First-principles data

Q: What does HSE06-D3(BJ)//r2SCAN+rVV10 give for the reaction AcOH → OAc* + H* (by O-H scission, opening one of the surface's Si-N bonds; AcOH = acetic acid) on β-Si3N4(0001) with 6.0 OH and 6.0 NH per nm² (1.50 nm² cell) (remark: r2SCAN+rVV10 missed its lab check on barriers; a higher saddle may lie on the way; a lower path may exist; the slab has a lower form)?
A: The Ea from the adsorbed state is 1.93 eV and the ETS relative to the separated reactants is 1.15 eV.

Task: estimate the HSE06-D3(BJ)//r2SCAN+rVV10 result for the etch step H2O2(g) → H2O (near the surface, with no covalent bond to it) + O (on its neighbour Si and a further Si), with the surface's Si-Si parted (the first reaction of H2O2 near the Si-Si back bond of (*Si)2(*SiH)SiH) on Si(100)-(2×1):H with one H on each dimer atom (1.18 nm² cell) (remark: r2SCAN+rVV10 missed its lab check on barriers; another bond may react more easily).
Answer: intrinsic activation energy (relative to the adsorbed reactant) 1.13 eV, transition state energy with respect to the separated reactants 0.87 eV, energy barrier for the back reaction 5.67 eV and highest overall barrier between any state and a later state on the energy profile 1.13 eV

Q: What does HSE06-D3(BJ)//r2SCAN+rVV10 give for the reaction O-H* + Mo(PhEt)2 → O-Mo(PhEt)(PhEt·H)* (Mo(PhEt)2 = bis(ethylbenzene)molybdenum) at a full inhibitor layer of acetic acid (bound by AcOH + OH* → C2H3O2* + H2O; 3.4 per nm²), less one molecule per cell, on amorphous SiO2 with 4.1 OH/nm² (1.45 nm² cell) (remark: not checked against measurements; a structure isn't fully relaxed; an unconfirmed saddle; one patch of a glass that a learned potential made; the slab has a lower form)?
A: The Ea from the adsorbed state is 2.35 eV.

Task: estimate the HSE06-D3(BJ)//r2SCAN+rVV10 result for the reaction O-H* + MoO2Cl2 → O-MoO2Cl* + HCl (first ligand exchange) on hydroxylated MgO(111) bearing 13.1 bridging OH groups per nm² (0.91 nm² cell) (remark: r2SCAN+rVV10 missed its lab check on barriers).
Answer: activation barrier from the adsorbed state 0.25 eV, ETS relative to separated reactants -1.31 eV, reverse activation energy from an intermediate 0.78 eV and overall reaction barrier, maximum energy rise from any state to a subsequent state, including product desorption 0.60 eV

Q: What does HSE06-D3(BJ)//r2SCAN+rVV10 give for the reaction NH2* + H* → NH3(g) (recombinative desorption) at two neighbouring top atoms (Ga-NH2 and Ga-H) on (0001) surface of GaN with hydrogen coverage outside the reaction site and a single indium atom in the nearest like top-layer position not bonded to that site (H on three top atoms in four, 1.05 nm² cell) (remark: r2SCAN+rVV10 missed its lab check on barriers)?
A: The forward activation energy is 1.41 eV, the energy barrier of the reverse surface reaction, from adsorbed products is 0.50 eV and the overall reaction barrier, maximum energy rise from any state to a subsequent state, including product desorption is 2.65 eV.

Task: estimate the RPBE//r2SCAN+rVV10 result for the reaction SiMe3(NHSiMe3) → C6H18NSi2* + H* (by C-H scission; SiMe3(NHSiMe3) = hexamethyldisilazane) on clean (111) surface of copper (0.88 nm² cell) (remark: r2SCAN+rVV10 missed its lab check on barriers; crowded by its periodic images).
Answer: Ea from the adsorbed state 1.76 eV and ETS relative to the separated reactants 2.33 eV

Task: estimate the rev-vdW-DF2 on r2SCAN+rVV10 geometries result for the reaction Si-O + NH3 → Si-NH2 + H-O of one molecule with one Si-O bond in amorphous-phase Al2SiO5 (mean over 3 typical bonds) (remark: barely checked against measurements; a learned potential made the glass; probably about 0.2 eV too low, to judge by coupled cluster on molecules; the search is unsure in glasses with a metal; at some sites the attacked bond doesn't fully break; includes the molecule's move from another atom, where it may react more easily; at some sites a higher saddle may lie on the way).
Answer: activation energy relative to the molecule's lowest-energy state next to the bond 2.45 eV

Task: estimate the rev-vdW-DF2//r2SCAN+rVV10 result for the reaction Cl* + H* → HCl(g) (recombinative desorption) at neighbouring atoms of two dimers in one row (Si-Cl and Si-H) on otherwise clean Si(001)-2×1, with one Sb atom just under the site (2.36 nm² cell) (remark: r2SCAN+rVV10 missed its lab check on barriers; the saddle may be that of another motion).
Answer: forward activation energy 2.26 eV, energy barrier of the reverse surface reaction, from adsorbed products 0.07 eV and overall reaction barrier, maximum energy rise from any state to a subsequent state, including product desorption 2.59 eV

Q: What does rev-vdW-DF2 on r2SCAN+rVV10 geometries give for the reaction Si-O + H2O → Si-OH + H-O of one molecule with one Si-O bond in amorphous Na2Si2O5 (at the bond with the lowest transition state found) (remark: barely checked against measurements; a learned potential made the glass; probably about 0.2 eV too low, to judge by coupled cluster on molecules; the search is unsure in glasses with a metal; the attacked bond doesn't fully break; includes the molecule's move from another atom, where it may react more easily)?
A: The activation energy relative to the molecule's lowest-energy state next to the bond is 0.66 eV.

Q: What does HSE06-D3(BJ)//r2SCAN+rVV10 give for the reaction H* + H* → H2(g) (recombinative desorption) at neighbouring atoms of two dimers in one row (Si-H and Si-H) on otherwise clean Si0.75Ge0.25(001)-2×1, strained to the lattice of Si (−1.0%) (2.36 nm² cell) (remark: r2SCAN+rVV10 missed its lab check on barriers; one random arrangement of the alloy)?
A: The forward activation energy is 1.90 eV and the energy barrier of the reverse surface reaction, from adsorbed products is 0.32 eV.

Task: estimate the r2SCAN+rVV10 result for the reaction PH3(g) → PH2* + H* (dissociative adsorption) at the two atoms of one dimer (bare As and bare As) on clean GaAs(001)-c(4×4)β (the dimer is the middle one of its block, 1.28 nm² cell) (remark: this method missed its lab check on barriers).
Answer: activation barrier from the adsorbed state 1.93 eV, ETS relative to separated reactants 1.66 eV and energetic span δE, max(Ej − Ei) with state j after state i 1.93 eV

Q: What does r2SCAN+rVV10 give for the reaction MoCl5 → MoCl5* (between the inhibitors) at a full inhibitor layer of iodoethane (bound by EtI → C2H4* + I* + ½ H2; 2.7 per nm²) on bare W(110) (1.48 nm² cell) (remark: not checked against measurements; the adsorbed precursor is ionized, so this holds only at about one per cell; the inhibitors move aside, over an unknown barrier; the top may be a constrained point on the way into the layer)?
A: The Ea from the adsorbed state is 0.05 eV.

Q: What does HSE06-D3(BJ)//r2SCAN+rVV10 give for the reaction Si-H* + WF6 → Si-WF5* + HF (ligand exchange on a hydrogen-ended surface) on Si0.5Ge0.5(100)-(2×1), with one H on each dimer atom (1.22 nm² cell) (remark: not checked against measurements; a higher saddle may lie on the way; one random arrangement of the alloy)?
A: The activation barrier from the adsorbed state is 1.79 eV, the ETS relative to separated reactants is 1.38 eV, the energy barrier of the reverse surface reaction, from adsorbed products is 0.85 eV and the overall reaction barrier, maximum energy rise from any state to a subsequent state, including product desorption is 1.79 eV.

Task: estimate the rev-vdW-DF2 on r2SCAN+rVV10 geometries result for the reaction Hf-N + NH3 → Hf-NH2 + H-N of one molecule with one Hf-N bond in amorphous-phase Hf2Si2O5N2 (at one 2.01 Å bond picked for a low transition state and for a low product, with the attacked Hf bonded to 4 O and 2 N, and the leaving N to 2 Si and 1 Hf at angles of 121° and 138° to the bond) (remark: barely checked against measurements; a learned potential made the glass; other bonds change too; probably about 0.2 eV too low, to judge by coupled cluster on molecules; the search is unsure in glasses with a metal; includes the molecule's move from another atom, where it may react more easily; the attacked bond doesn't fully break; a higher saddle may lie on the way).
Answer: activation energy relative to the molecule's lowest-energy state next to the bond 1.15 eV

Task: estimate the RPBE//r2SCAN+rVV10 result for the etch step *AlF2 + *F → AlF3(g) (the Al is an adatom, and takes F from the terrace) on NiAl(110) with 4.3 F per nm² on the terrace (0.92 nm² cell) (remark: not checked against measurements; the saddle may be that of another motion).
Answer: barrier height -0.11 eV, transition-state energy relative to the adsorbed products 0.66 eV and overall activation energy with desorption included, taken as the largest climb from any state to a later one 0.89 eV

Task: estimate the RPBE//r2SCAN+rVV10 result for the reaction O-H* + O-AlEt2* → (O)2AlEt* + C2H6 (later ligand exchange; following O-H* + AlEt3 → O-AlEt2* + C2H6; the grafted Al is bonded to one O and one OH of the surface) on hydroxyl-terminated α-Al2O3(0001), 15.3 bridging OH per nm² (1.37 nm² cell) (remark: r2SCAN+rVV10 missed its lab check on barriers).
Answer: forward activation energy 0.73 eV and energy barrier of the reverse surface reaction, from adsorbed products 2.30 eV

Q: What does r2SCAN on r2SCAN+rVV10 geometries give for the reaction Si-C + NH3 → Si-NH2 + H-C of one molecule with one Si-C bond in a-SiCN:H (39 at.% H, Si36N22C28H54) (at the bond with the lowest transition state found) (remark: barely checked against measurements; the glass is a bond-switching model; probably about 0.2 eV too low, to judge by coupled cluster on molecules)?
A: The activation energy relative to the molecule's lowest-energy state next to the bond is 0.89 eV.

Q: What does ωB97M-V//r2SCAN+rVV10 give for the ligand transfer F* + SiCl4 → Cl* + SiFCl3, which hands Cl to a top Hf atom (originally bonded to 5 F and 3 O) on fluorinated m-HfO2(-111) with 18.3 F/nm² (1.31 nm² cell) (remark: r2SCAN+rVV10 missed its lab check on barriers; the starting site has a lower form; the surface is metastable, as it has a lower form)?
A: The intrinsic activation energy (relative to the adsorbed reactant) is 1.10 eV, the transition state energy with respect to the separated reactants is 0.60 eV and the transition-state energy relative to the adsorbed products is 0.86 eV.

Task: estimate the rev-vdW-DF2//r2SCAN+rVV10 result for the reaction SiH3* + H* → SiH2* + H2(g) (elimination from an adsorbed fragment; the group's H leaves with the other site's H) at two bonded surface atoms (Ge-SiH3 and Ge-H) on H/Ge(110) surface, H-covered everywhere but the reaction site (1.36 nm² cell) (remark: not checked against measurements).
Answer: forward activation energy 1.86 eV

Task: estimate the optB88-vdW//r2SCAN+rVV10 result for the reaction MoF6 → MoF5* + F* (opening one of the surface's Si-N bonds) on amorphous Si2N2O functionalized with NH2 at 1.7/nm², OH at 3.4/nm² and NH at 3.4/nm² (1.18 nm² cell) (remark: r2SCAN+rVV10 missed its lab check on barriers; a higher saddle may lie on the way; includes a surface proton's move; its edge-sharing tetrahedra may be unusually reactive; one patch of a glass that a learned potential made; the slab has a lower form).
Answer: Ea from the adsorbed state 1.50 eV

Task: estimate the HSE06-D3(BJ)//r2SCAN+rVV10 result for the reaction Ru(EtCp)* + H2 → RuH(EtCp)* + H* (with that H on an atom that held the fragment) on hydroxylated monoclinic ZrO2(-111), with 4.5 bridging OH per nm², carrying the product of O-H* + Ru(EtCp)2 → O-Ru(EtCp)* + EtCpH (1.33 nm² cell) (remark: not checked against measurements; the precursor's own reaction is doubtful).
Answer: Ea from the adsorbed state 0.51 eV, ETS relative to the separated reactants 0.30 eV and reaction energy with the products still adsorbed, referenced to the separated reactants 0.00 eV

Q: What does HSE06-D3(BJ)//r2SCAN+rVV10 give for the etch step *OH + *OH → *O + H2O(g) (H2O forming from OH and a neighbouring OH; once the site has reacted with 2 HCl) on SrO termination of the clean tetragonal SrTiO3(001) surface (1.21 nm² cell) (remark: not checked against measurements; a higher saddle may lie on the way; the initial surface may have a lower form; the saddle covers only a later part of the step)?
A: The barrier height is 0.51 eV and the overall activation energy with desorption included, taken as the largest climb from any state to a later one is 1.54 eV.

Q: What does RPBE//r2SCAN+rVV10 give for the reaction SiHCl3(g) → SiHCl2* + Cl* (dissociative adsorption) at two neighbouring top atoms (bare C and bare C) on otherwise H-terminated 4H-SiC(000-1) (0.98 nm² cell) (remark: r2SCAN+rVV10 missed its lab check on barriers; a spin crossing wasn't calculated; its electronic state is in doubt)?
A: The activation barrier from the adsorbed state is 0.86 eV, the ETS relative to separated reactants is 1.09 eV, the activation energy for the back reaction is 2.66 eV and the energetic span δE, max(Ej − Ei) with state j after state i is 1.09 eV.

Task: estimate the rev-vdW-DF2//r2SCAN+rVV10 result for the reaction Ru(PhEt)(Et-chd) → Ru(PhEt)* + Et-chd* (Ru(PhEt)(Et-chd) = (1-ethyl-1,4-cyclohexadiene)(ethylbenzene)ruthenium) at a full inhibitor layer of butylphosphonic acid (bound by BuPO3H2 → PC4H10O3* + ½ H2; 5.7 per nm²) on clean (0001) surface of ruthenium (1.57 nm² cell) (remark: not checked against measurements; a surface atom is drawn up, over an unknown barrier; crowded by its periodic images; from a constrained structure, not a true saddle; its electronic state is in doubt; the reference layer relaxed to a lower form).
Answer: Ea from the adsorbed state 7.53 eV

Task: estimate the HSE06-D3(BJ)//r2SCAN+rVV10 result for the reaction 2 P (top layer) → P2(g) + a dimer vacancy (desorption of a group V dimer) at the two atoms of one dimer (bare P and bare P) on unpassivated, adsorbate-free Ge(001) surface, 2×1 (2.56 nm² cell) (remark: not checked against measurements; its electronic state is in doubt; no saddle was found).
Answer: forward activation energy 4.64 eV

Task: estimate the rev-vdW-DF2//r2SCAN+rVV10 result for the reaction SiMe2(NMe2)2 → C6H17N2Si* + H* (by C-H scission, with the H going to the surface's N; SiMe2(NMe2)2 = bis(dimethylamino)dimethylsilane) on bare TiN(100) (1.16 nm² cell) (remark: r2SCAN+rVV10 missed its lab check on barriers).
Answer: Ea from the adsorbed state 1.30 eV and ETS relative to the separated reactants 0.12 eV

Q: What does r2SCAN+rVV10 give for the reaction H2 → H* + H* (on the surface's metal atoms) on (110) face of molybdenum with a half monolayer of atomic oxygen adsorbed in threefold hollow positions (2×1 periodicity) (1.12 nm² cell) (remark: this method missed its lab check on barriers)?
A: The Ea from the adsorbed state is 0.01 eV and the ETS relative to the separated reactants is -0.10 eV.

Q: What does ωB97M-V//r2SCAN+rVV10 give for the reaction In(CH3)3(g) + H* → In(CH3)2* + CH4(g) (exchange with a surface group; the molecule's C atom bonds to the surface group's H atom, and the rest of the molecule stays on the surface) at a surface N atom on GaN (000-1) face covered with adsorbed hydrogen (H on three top atoms in four, 1.05 nm² cell) (remark: not checked against measurements)?
A: The activation barrier from the adsorbed state is 1.59 eV, the ETS relative to separated reactants is -0.28 eV and the energy barrier of the reverse surface reaction, from adsorbed products is 1.22 eV.

Q: What does r2SCAN+rVV10 give for the reaction O-H* + Ru(EtCp)2 → O-Ru(EtCp)* + EtCpH (Ru(EtCp)2 = bis(ethylcyclopentadienyl)ruthenium) on amorphous InGaZnO4 with 6.9 OH/nm² (1.16 nm² cell) (remark: this method missed its lab check on barriers; crowded by its periodic images; one patch of a glass that a learned potential made; the slab has a lower form)?
A: The Ea from the adsorbed state is 1.93 eV.

Q: What does r2SCAN+rVV10 give for the etch step *RhF3 + *F → RhF4(g) (the Rh is an adatom, and takes F from the terrace) on Rh(111) with a terrace F coverage of 4.0 nm⁻² (0.99 nm² cell) (remark: not checked against measurements; a higher saddle may lie on the way; r2SCAN+rVV10's magnetism here may be an artefact)?
A: The barrier height is 0.30 eV and the transition-state energy relative to the adsorbed products is 0.67 eV.